freestanding Hf0.5Zr0.5O2 membrane with (001) faces and 6 cation layers, derived from the polar oIII polymorph (Pca2_1), polar axis c, Hf and Zr in alternate planes, 1×2 cell, with 2 × (OH⁻ added on the positive face and H⁺ added on the negative face), doped with 1 Ti for Hf per 53 Å² cell, dopants in the outermost cation layer at the polarization's negative face by PBEsol on r²SCAN+rVV10 geometries (remark: not checked against measurements) => solution energy (taking up rutile TiO2 and giving off monoclinic HfO2) -0.430 eV per Ti
T-phase (P42/nmc) HfO2 (101) film with 6 layers of metal ions and vacuum on both sides, indexed on a 3.6 × 3.6 × 5.2 Å cell, bare, doped with 1 Ti for Hf per 45 Å² cell, dopants in the outermost cation layer by r²SCAN+rVV10 (remark: not checked against measurements; includes the doped film's leaving its phase) => solution energy (taking up rutile TiO2 and giving off monoclinic HfO2) -0.696 eV per Ti, change on doping in the vacuum-level step (face near the dopants minus far face) 2.41 eV
freestanding ZrO2 membrane with (001) faces and 6 cation layers, derived from the polar oIII polymorph (Pca2_1), polar axis c, 1×2 cell, with 2 × (OH⁻ added on the positive face and H⁺ added on the negative face), doped with 1 Ti for Zr per 53 Å² cell, dopants in the middle layers by r²SCAN on r²SCAN+rVV10 geometries (remark: not checked against measurements) => solution energy (taking up rutile TiO2 and giving off monoclinic ZrO2) 0.275 eV per Ti